DFT (r2SCAN) run on YNi4As2 (yttrium nickel arsenide) (#136) finished: formation energy = -0.65 eV atom⁻¹